DFT results

HSE06 run on Cs4CuKO2Se (space group #123), Br-for-Se substitution, 1 in 4 finished: substitution energy E_sub = 0.1 eV
LDA run on Mo2SSeTe2 (space group P1), P substituting for Se, 1 in 6 (remark: doubtful: it includes the strain energy of another functional's geometry) finished: substitution energy E_sub = 1.0 eV
PET-MAD-S 1.6 (machine-learned potential) run on Bi3Ca5O (space group #69), As-for-Bi substitution (9-fold site), 1 in 12 finished: substitution energy E_sub = -0.7 eV
r2SCAN+D4 run on InO6SbSr2 (space group #12), P-for-O substitution (3-fold site), 1 in 18 (remark: doubtful: it includes the strain energy of another functional's geometry) finished: substitution energy E_sub = 6.7 eV
SevenNet-l3i5+D3(BJ) (machine-learned potential) run on Cd4Hg3SeTe6 (space group #1), As-for-Te substitution (site 3 of 6), 1 in 12 finished: substitution energy E_sub = 0.8 eV
PBEsol run on TiAu2 (space group I4/mmm), Si substituting for Ti, 1 in 9 finished: substitution energy E_sub = 1.9 eV
PBEsol run on ordered BeSe0.5Te0.5 (space group #122), S-for-Se substitution, 1 in 16 finished: substitution energy E_sub = -0.4 eV
SevenNet-l3i5 (machine-learned potential) run on cubic cesium manganese chloride, Bi-for-Mn substitution, 1 in 8 finished: substitution energy E_sub = 1.0 eV
HSE06 run on YP5 (space group P21/m), Hf substituting for Y, 1 in 6 finished: substitution energy E_sub = 1.6 eV
r²SCAN run on Ca3OSi (space group #221), Bi-for-Si substitution, 1 in 7 finished: substitution energy E_sub = -0.7 eV
PBEsol run on rock-salt magnesium oxide, Ni-for-Mg substitution, 1 in 27 finished: substitution energy E_sub = 4.3 eV
r²SCAN run on ordered SrSi0.25Ge0.75 (space group #25), Ga-for-Ge substitution (site 1 of 3), 1 in 12 finished: substitution energy E_sub = 0.2 eV
PBEsol run on famatinite Cu3SbS4 (space group I-42m), Au substituting for Sb, 1 in 4 finished: substitution energy E_sub = 0.9 eV
HSE06 run on LN-type zinc metatitanate, Sn-for-Ti substitution, 1 in 8 finished: substitution energy E_sub = 4.8 eV
SevenNet-l3i5 (machine-learned potential) run on CN (space group #58), Ga-for-N substitution, 1 in 24 finished: substitution energy E_sub = 4.2 eV
r²SCAN run on Ba4Mg3Ag (space group P4/mmm), Au substituting for Mg (14-fold site), 1 in 12 finished: substitution energy E_sub = -1.2 eV
r²SCAN run on cadmium indate (space group #141), Te-for-Cd substitution, 1 in 4 (remark: doubtful) finished: substitution energy E_sub = 3.3 eV
r2SCAN+rVV10 run on Ca2IrNi4Sb3 (space group C222), Ag substituting for Ni (site 3 of 3), 1 in 12 finished: substitution energy E_sub = 0.8 eV
LDA run on beta-aluminum titanate, Ru-for-Al substitution, 1 in 12 (remark: doubtful: it includes the strain energy of another functional's geometry) finished: substitution energy E_sub = 7.1 eV
MACE-MPA-0+D3(BJ) (machine-learned potential) run on lanthanum tantalate (space group #36), Br-for-O substitution (site 3 of 4), 1 in 16 finished: substitution energy E_sub = 4.7 eV
HSE06 run on HgK2Se4Sn (space group #121), Bi-for-Hg substitution, 1 in 4 (remark: doubtful: a missing or small moment may come from starting with too little spin, or none) finished: substitution energy E_sub = 1.4 eV
BLYP run on C4MoTa4V (space group #2), Sc-for-Ta substitution (site 2 of 2), 1 in 12 (remark: doubtful: it includes the strain energy of another functional's geometry) finished: substitution energy E_sub = -0.5 eV
optB88-vdW run on Mo3Zn (space group #223), Cd-for-Zn substitution, 1 in 8 (remark: doubtful: it includes the strain energy of another functional's geometry) finished: substitution energy E_sub = 1.3 eV
PBEsol run on mitrofanovite Pt3Te4 (space group R-3m), Au substituting for Pt (next to 6 Te), 1 in 12 finished: substitution energy E_sub = 1.2 eV
PET-OMat-S (machine-learned potential) run on InMgScZn (space group #216), Ag-for-Mg substitution, 1 in 8 finished: substitution energy E_sub = 0.0 eV
HSE06 run on cotunnite HfO2 (space group Pnma), Lu substituting for Hf, 1 in 8 (remark: doubtful: it includes the strain energy of another functional's geometry) finished: substitution energy E_sub = 3.5 eV
r²SCAN run on tin disulfide (space group #141), Ir-for-Sn substitution, 1 in 8 finished: substitution energy E_sub = 0.2 eV
PBEsol run on Ag5In (space group #160), Hg-for-In substitution, 1 in 4 (remark: doubtful) finished: substitution energy E_sub = -0.1 eV
r²SCAN run on magnesium telluride (space group #160), As-for-Te substitution (site 1 of 3), 1 in 21 finished: substitution energy E_sub = 2.2 eV
vdW-DF-C09 run on ordered In0.375Ga0.625Se0.5S0.5 (space group #156), I-for-Se substitution (site 4 of 4), 1 in 12 (remark: doubtful: it includes the strain energy of another functional's geometry) finished: substitution energy E_sub = 1.2 eV
r²SCAN run on orthorhombic lanthanum gallate (space group #62), C-for-O substitution (site 1 of 2), 1 in 24 finished: substitution energy E_sub = 8.3 eV
SevenNet-0 (machine-learned potential) run on C5CrNb2Ta2 (space group #166), Hf-for-Ta substitution, 1 in 8 finished: substitution energy E_sub = -0.9 eV